PBEsol on HSE06 geometries predicts that a defect pair of a F substitutional on O and a Mg substitutional on Al in θ-aluminum(III) oxide (charge +1, spin 1/2, on the O site with 3 Al at a mean 1.83 Å and the Al site with 6 O at a mean 1.93 Å, about C1 symmetry, nucleus: O with 2 Al at 1.73 Å and 1 Mg at 1.93 Å, 2.82 Å from the atom with the most spin) (remark: HSE06, which gave the structure, may spread the hole too far) has an isotropic hyperfine interaction with the oxygen-17 nucleus of -2.95 MHz, an anisotropic part b of the ¹⁷O hyperfine interaction (A∥ = a_iso + 2b) of -8.22 MHz, a nuclear quadrupole coupling constant of ¹⁷O of 2.33 MHz and a net spin within the atom's Voronoi cell of 0.052 electrons.
HSE06 predicts that a defect pair of an In substitutional on Hf and an interstitial H atom in monoclinic hafnium(IV) oxide (space group P2_1/c, #14) (charge +1, spin 1/2, about C1 symmetry, nucleus: O with 2 Hf at 2.07 to 2.11 Å and 1 O at 2.32 Å, with the most spin) has an isotropic hyperfine interaction with the oxygen-17 nucleus of -49.2 MHz, an anisotropic part b of the ¹⁷O hyperfine interaction (A∥ = a_iso + 2b) of -98.0 MHz, a nuclear quadrupole coupling constant of ¹⁷O of -11.7 MHz, an asymmetry parameter η of 0.31, a net spin within the atom's Voronoi cell of 0.630 electrons and a PAW-sphere s spin population of the atom of 0.011 electrons.
PBEsol on HSE06 geometries predicts that a defect pair of an Al substitutional on Zr and a N substitutional on O in m-zirconium(IV) oxide (charge +3, spin 1/2, on the O site with 3 Zr at a mean 2.09 Å, about C1 symmetry, nucleus: O with 1 N at 1.35 Å and 2 Zr at 2.19 to 2.31 Å, 1.35 Å from the atom with the most spin) has an isotropic hyperfine interaction with the oxygen-17 nucleus of -5.95 MHz, an anisotropic part b of the ¹⁷O hyperfine interaction (A∥ = a_iso + 2b) of -20.6 MHz, a nuclear quadrupole coupling constant of ¹⁷O of -11.8 MHz and a net spin within the atom's Voronoi cell of 0.121 electrons.